We ran HSE03 on Y3GaSe2 (Immm) and found that its density of states within about 0.2 eV of the Fermi energy is 0.173 states/eV per atom, its modulus of rigidity (Hill average) is 46.02 GPa, its VRH-averaged elastic modulus E is 113.7 GPa, its Poisson's ratio (Voigt–Reuss–Hill average) is 0.235, its longitudinal sound velocity v<sub>l</sub> (polycrystalline) is 4.885 km s⁻¹ and its polycrystalline shear wave velocity is 2.873 km s⁻¹.
We ran WC on TaRhIrAl (Pmmm, No. 47) and found that its density of states within about 0.2 eV of the Fermi energy is 0.720 states/eV per atom and its Fermi velocity averaged over the Fermi surface is 3.964 10⁵ m/s.